Calculated properties

DFT-PBEsol gives a 2D sheet of CaPb2Br6 a VBM depth below vacuum of 6.9 eV.
r²SCAN+rVV10 predicts that the neutral Cs vacancy (10-fold site) in Cs3MnCl5 in No. 140 (periodic cell with 36 atoms) has a total magnetization of the cell of 19 μB and a maximum local spin moment of 4.346 μB.
DFT-PBEsol gives the (010) facet of α-HGaO2 (slab thickness = 5.9 Å) an electron affinity (EA) of 4.5 eV.
DFT-HSE06 gives a neutral Zr vacancy (site 2 of 2) in a sheet of HfZr2S3Se3 (27-atom cell) (remark: doubtful) an electron affinity (EA) of 4.7 eV.
DFT (LDA) predicts that MgLaSn in No. 69 has a volume per atom of 27 Å^3/atom.
DFT-PBEsol gives the (101) facet of Nb3IrPt2 in No. 123 (slab thickness = 5.5 Å) a mean density of states in a window of roughly ±0.2 eV centred on E_F of 1.133 states/eV per atom.
DFT (LDA) predicts that the (010) facet of Ni2AuAgSn4 in No. 12 (slab thickness = 6.1 Å) has a work function Φ of 4.4 eV.
DFT-HSE06 predicts that SrYAuSe2S in Pm has a computed energy band gap of 1.3 eV.
DFT-r2SCAN predicts that CeTeCl in No. 129 has a volume per atom of 28 Å^3/atom.
DFT-r2SCAN predicts that Zr2TaVNb12 in No. 44 has a computed energy band gap of 0.0 eV.
DFT-HSE06 gives Nb4Mo8IrRh3 in No. 8 (remark: doubtful: it includes the strain energy of another functional's geometry) a formation energy per atom of -0.1 eV/atom.
DFT-PBEsol predicts that the neutral Na vacancy in CsNa2H2F in No. 71 (30-atom cell, μ_i = μ_i(pure element)) has a formation energy E_f of 2.8 eV.
r²SCAN+rVV10 predicts that HfSn2S5Se in No. 8 (remark: doubtful) has a harmonic mean of the directional hole effective masses of 0.557 m₀.
HSE12s gives the (11-20) facet of Sc3Zn2Ga in No. 164 (slab thickness = 7.0 Å) a mean density of states in a window of roughly ±0.2 eV centred on E_F of 0.652 states/eV per atom.
DFT-HSE06 gives BaAl4S7 in Pmn21 a computed width of the largest electronic gap close to E_F of 4.199 eV and a computed gap between the highest occupied and lowest unoccupied levels of 4.199 eV.
DFT-r2SCAN gives Ti2Al2Hf2C5 in R-3m a mean density of states in a window of roughly ±0.4 eV centred on E_F of 0.253 states/eV per atom.
revTPSS gives zinc diselenide in No. 225 a mean density of states in a window of roughly ±0.4 eV centred on E_F of 0.596 states/eV per atom.
PET-OMat-S (machine-learned potential) predicts that substitutional Sr on the Rb site in Rb2K2CdP2 in No. 166 (1 of 8 replaced) has a substitutional energy of -0.6 eV.
SOGGA predicts that substitutional Ta on the Hf site in Hf4RuRh3 in No. 139 (1 of 16 replaced) has a mean density of states in a window of roughly ±0.4 eV centred on E_F of 0.802 states/eV per atom.
OFR2 gives the (110) facet of Rb3O4F in No. 139 (slab thickness = 11.4 Å) a mean density of states in a window of roughly ±0.2 eV centred on E_F of 1.480 states/eV per atom.
r²SCAN+SOC predicts that substitutional Sc on the Y site in LaY2In9 in No. 123 (1 of 4 replaced) has a mean density of states in a window of roughly ±0.4 eV centred on E_F of 0.426 states/eV per atom.
DFT-PBEsol predicts that the (100) surface of PtNi3 in I4/mmm (3.6 Å film) has a surface energy per unit area of 2.5 J m⁻².
DFT-r2SCAN gives the (010) surface of RuCoCu2Al5 in Imm2 (6.2 Å film) a net magnetization of 0.1 Bohr magnetons per atom.
DFT (LDA) predicts that the (110) facet of Pb4SnS5 in No. 87 (slab thickness = 19.7 Å) has a computed minimum direct band gap of 0.355 eV.